Computed values

AgKNO4Rb (P4) by r2SCAN meta-GGA → cell volume per atom 19.0 A^3/atom
ordered AuGa1.5Al0.5 (P4/nmm) by r2SCAN meta-GGA → cell volume per atom 18.6 A^3/atom
AlNiO6Ta (P2/c) by r2SCAN+U → cell volume per atom 10.1 A^3/atom
MoFeBe (Imma) by r2SCAN meta-GGA → cell volume per atom 11.5 A^3/atom
Sr2Cu2IrO5 (Cmce) by r2SCAN meta-GGA → cell volume per atom 12.9 A^3/atom
SbSe2 (C2/m) by r2SCAN+rVV10 → cell volume per atom 29.4 A^3/atom
HgMoSe6Th (P21) by r2SCAN+rVV10 → cell volume per atom 25.4 A^3/atom
In5Si2 (P-3m1) by r2SCAN meta-GGA → cell volume per atom 25.3 A^3/atom